Calculated properties

cryolite-type sodium aluminum hexahydride by the Bethe-Salpeter equation (on r²SCAN's bands) -> Bethe-Salpeter binding energy E_b of the first singlet exciton 0.666 eV, offset above S_1 of the lowest singlet exciton that is not optically dark 638 meV
BK2N2Rb (I4/mmm) by the Bethe-Salpeter equation (on r²SCAN's bands) -> Bethe-Salpeter binding energy E_b of the first singlet exciton 0.608 eV, offset above S_1 of the lowest singlet exciton that is not optically dark 543 meV, ΔE_ST 90.8 meV
RbVCl6 (rubidium vanadium chloride) (F-43m) by the Bethe-Salpeter equation (on r²SCAN's bands) -> Bethe-Salpeter binding energy E_b of the first singlet exciton 1.409 eV, splitting between the lowest singlet and the lowest bright exciton 627 meV, total oscillator strength of the lowest bright exciton 0.51 per nm³, ΔE_ST 261.1 meV
F2GaH2N (C2/m) by the Bethe-Salpeter equation (on r²SCAN's bands) -> Bethe-Salpeter binding energy E_b of the first singlet exciton 1.228 eV, splitting between the lowest singlet and the lowest bright exciton 0.000 meV, total oscillator strength of the lowest bright exciton 4.83 per nm³, f_osc (first bright exciton, optimal polarization) 14.5 per nm³, ΔE_ST 283.4 meV
ZrNBr (R-3m) by the Bethe-Salpeter equation (on r²SCAN's bands) -> Bethe-Salpeter binding energy E_b of the first singlet exciton 0.373 eV, ΔE_ST 38.3 meV
NaAgTiF6 (sodium silver titanium fluoride) (P312) by the Bethe-Salpeter equation (on r²SCAN's bands) -> Bethe-Salpeter binding energy E_b of the first singlet exciton 1.590 eV, splitting between the lowest singlet and the lowest bright exciton 124 meV, total oscillator strength of the lowest bright exciton 0.71 per nm³, ΔE_ST 101.1 meV
barium zincate (P3221) by the Bethe-Salpeter equation (on r²SCAN's bands) -> Bethe-Salpeter binding energy E_b of the first singlet exciton 0.327 eV, splitting between the lowest singlet and the lowest bright exciton 0.000 meV, offset above S_1 of the lowest singlet exciton that is not optically dark 0.000 meV, total oscillator strength of the lowest bright exciton 0.86 per nm³, f_osc (first bright exciton, optimal polarization) 1.3 per nm³, ΔE_ST 60.5 meV
NaO3RbSe (P63mc) by the Bethe-Salpeter equation (on r²SCAN's bands) -> Bethe-Salpeter binding energy E_b of the first singlet exciton 2.201 eV, splitting between the lowest singlet and the lowest bright exciton 101 meV, total oscillator strength of the lowest bright exciton 0.20 per nm³, ΔE_ST 989.0 meV
quartz-type boron phosphate (P3121), gap: G0W0 by the Bethe-Salpeter equation (on r²SCAN's bands) -> Bethe-Salpeter binding energy E_b of the first singlet exciton 1.143 eV, offset above S_1 of the lowest singlet exciton that is not optically dark 83 meV, ΔE_ST 418.4 meV
HgZnBO3 (Cm) by the Bethe-Salpeter equation (on r²SCAN's bands) -> Bethe-Salpeter binding energy E_b of the first singlet exciton 0.603 eV, splitting between the lowest singlet and the lowest bright exciton 0.000 meV, total oscillator strength of the lowest bright exciton 2.42 per nm³, f_osc (first bright exciton, optimal polarization) 3.6 per nm³, ΔE_ST 292.9 meV
calcium silicon nitride (P41212), gap: G0W0 by the Bethe-Salpeter equation (on r²SCAN's bands) -> Bethe-Salpeter binding energy E_b of the first singlet exciton 0.432 eV
K2PdH2 (potassium palladium hydride) (Fdd2), gap: G0W0 by the Bethe-Salpeter equation (on r²SCAN's bands) -> Bethe-Salpeter binding energy E_b of the first singlet exciton 0.700 eV, energy spacing from the lowest singlet (S_1) to the first bright excitonic state 26 meV, offset above S_1 of the lowest singlet exciton that is not optically dark 26 meV, total oscillator strength of the lowest bright exciton 2.20 per nm³, f_osc (first bright exciton, optimal polarization) 6.6 per nm³, ΔE_ST 435.1 meV
antifluorite potassium oxide by the Bethe-Salpeter equation (on r²SCAN's bands) -> Bethe-Salpeter binding energy E_b of the first singlet exciton 0.774 eV, splitting between the lowest singlet and the lowest bright exciton 0.000 meV, total oscillator strength of the lowest bright exciton 3.17 per nm³, f_osc (first bright exciton, optimal polarization) 3.2 per nm³
Cs2NiCl6 (cesium nickel chloride) (Fm-3m) by the Bethe-Salpeter equation (on r²SCAN's bands) -> Bethe-Salpeter binding energy E_b of the first singlet exciton 1.416 eV, splitting between the lowest singlet and the lowest bright exciton 940 meV, total oscillator strength of the lowest bright exciton 0.56 per nm³, ΔE_ST 294.7 meV
AgMgF5 (silver magnesium fluoride) (C2/c), gap: G0W0 by the Bethe-Salpeter equation (on r²SCAN's bands) -> Bethe-Salpeter binding energy E_b of the first singlet exciton 3.124 eV, splitting between the lowest singlet and the lowest bright exciton 2167 meV, offset above S_1 of the lowest singlet exciton that is not optically dark 1435 meV, total oscillator strength of the lowest bright exciton 0.27 per nm³, f_osc (first bright exciton, optimal polarization) 0.8 per nm³, ΔE_ST 443.9 meV
lithium sodium carbonate (P-62m) by the Bethe-Salpeter equation (on r²SCAN's bands) -> Bethe-Salpeter binding energy E_b of the first singlet exciton 3.100 eV, energy spacing from the lowest singlet (S_1) to the first bright excitonic state 2555 meV, ΔE_ST 301.8 meV
Cs4O6Rb2 (Immm) by the Bethe-Salpeter equation (on r²SCAN's bands) -> Bethe-Salpeter binding energy E_b of the first singlet exciton 1.121 eV, splitting between the lowest singlet and the lowest bright exciton 137 meV, total oscillator strength of the lowest bright exciton 0.15 per nm³, f_osc (first bright exciton, optimal polarization) 0.4 per nm³, ΔE_ST 756.1 meV
Ra2LaI2Br5 (P21/m), gap: HSE06 by the Bethe-Salpeter equation (on r²SCAN's bands) -> Bethe-Salpeter binding energy E_b of the first singlet exciton 1.020 eV, offset above S_1 of the lowest singlet exciton that is not optically dark 13 meV, ΔE_ST 26.1 meV
Ge2O7Rb2Si2 (P-3m1) by the Bethe-Salpeter equation (on r²SCAN's bands) -> Bethe-Salpeter binding energy E_b of the first singlet exciton 0.941 eV, splitting between the lowest singlet and the lowest bright exciton 0.000 meV, offset above S_1 of the lowest singlet exciton that is not optically dark 0.000 meV, total oscillator strength of the lowest bright exciton 7.12 per nm³, f_osc (first bright exciton, optimal polarization) 10.7 per nm³, ΔE_ST 882.4 meV
AgCsO6P2 (C2), gap: G0W0 by the Bethe-Salpeter equation (on r²SCAN's bands) -> Bethe-Salpeter binding energy E_b of the first singlet exciton 1.793 eV, offset above S_1 of the lowest singlet exciton that is not optically dark 0.000 meV, ΔE_ST 520.3 meV
CsF2NbO2 (P4/mmm), gap: G0W0 by the Bethe-Salpeter equation (on r²SCAN's bands) -> Bethe-Salpeter binding energy E_b of the first singlet exciton 0.563 eV, splitting between the lowest singlet and the lowest bright exciton 0.000 meV, total oscillator strength of the lowest bright exciton 1.98 per nm³, f_osc (first bright exciton, optimal polarization) 3.0 per nm³, ΔE_ST 45.0 meV
Li3NbO4 (P-1), gap: G0W0 by the Bethe-Salpeter equation (on r²SCAN's bands) -> Bethe-Salpeter binding energy E_b of the first singlet exciton 2.037 eV, splitting between the lowest singlet and the lowest bright exciton 393 meV, offset above S_1 of the lowest singlet exciton that is not optically dark 0.000 meV, total oscillator strength of the lowest bright exciton 0.33 per nm³, f_osc (first bright exciton, optimal polarization) 1.0 per nm³, ΔE_ST 357.4 meV
barium selenite (P21/m) by the Bethe-Salpeter equation (on r²SCAN's bands) -> Bethe-Salpeter binding energy E_b of the first singlet exciton 1.055 eV, splitting between the lowest singlet and the lowest bright exciton 0.000 meV, total oscillator strength of the lowest bright exciton 0.75 per nm³, f_osc (first bright exciton, optimal polarization) 2.3 per nm³, ΔE_ST 870.3 meV
vacancy-ordered double perovskite rubidium hexabromoplatinate by the Bethe-Salpeter equation (on r²SCAN's bands) -> Bethe-Salpeter binding energy E_b of the first singlet exciton 0.792 eV, ΔE_ST 273.8 meV